| formula | case | method | remark | adsorption energy, defined as E(adsorbate/surface) − E(surface) − E(free adsorbate) [eV] |
|---|---|---|---|---|
| NF3 adsorbed on hydroxylated monoclinic HfO2(001), with 7.6 bridging OH per nm² | coverage 0.95 per nm², intact | HSE06-D3//r2SCAN+rVV10 | not checked against measurements; at best metastable, as a reacted form is lower in r2SCAN+rVV10 | -0.25 |